Task: estimate the result of a mean-field microkinetic model on RPBE//rev-vdW-DF2 (worse than guessing on published processes) for thermal ALD of MoSi2 on Mo/Si-terminated tetragonal MoSi2(110) from MoF5, then SiH3Cl (doses: 10 Pa for 2 s then 100 Pa for 10 s, with 5 s purges) (remark: this model missed its lab check; growth from the precursor alone may be false; some by-products' volatility is assumed; no growth of MoSi2; that may be false, as this functional puts deposition too far uphill; the amount may depend on the film's assumed reach; a gap in growth may be false, as a full layer can jam in the model).
Answer: net areal density of Mo atoms added per cycle at 200 °C 0.00 atoms/nm² and net areal density of Si atoms added per cycle at 200 °C 0.00 atoms/nm²